Simulation summary

We ran PBEsol on Hf2TaNbC4 (space group Imma) (Imma order with 62% unlike pairs) and found that its calculated band-gap energy is 0.00 eV.
When K2MnS2 (space group Ibam) (+1.6% uniaxial deformation along [100]) is calculated with LDA, the calculated band-gap energy is 0.80 eV.
When Al0.25Ga0.75N (alloy, amorphous) is measured, the optical gap is 4.1 eV (film, from transmission cutoff near 300 nm, UV-visible transmission). We ran PBEsol+D3 on Ga3AlN4 (space group Pm) (under 15 GPa pressure) and found that its calculated band-gap energy is 2.97 eV.
When LuNbO4 (space group P2/c) is calculated with HSE06@PBE, the calculated band-gap energy is 5.44 eV.
When MgP2TiTe6 (space group C2) is calculated with rev-vdW-DF2 (remark: not the ground state), the calculated band-gap energy is 0.00 eV.
When GaAlAsSb (space group R3m) is calculated with HSE06@PBE, the calculated band-gap energy is 0.82 eV.
When BaTiO3 (P4mm) is measured, the band gap is 3.23 eV. When rhombohedral BaTiO3 (space group R3m) is calculated with LDA, the calculated band-gap energy is 2.04 eV.
When Ca2Mg2OF6 (space group Pmmn) ((001) in-plane biaxial strain of +2%, no out-of-plane cell relaxation) is calculated with HSE06@PBE, the calculated band-gap energy is 6.27 eV.